Calculated properties

Crystal & System & Theory & Remark & A$_{iso}$(¹⁷⁵Lu) [MHz] & Anisotropic ¹⁷⁵Lu hyperfine constant b (A∥ = a + 2b) [MHz] \\
\hline
monoclinic HfO$_2$ & $\mathrm{Lu_{Hf}}$-$\mathrm{Ti_{Hf}}$ associate, charge 0, spin 1/2, about C1 symmetry, nucleus: Lu with 7 O at 2.14 to 2.33 Å, part of the defect, 3.91 Å from the atom with the most spin & DD-PBE0 on HSE06 geometries & the isotropic part lacks core polarization & -3.90 & 0.17 \\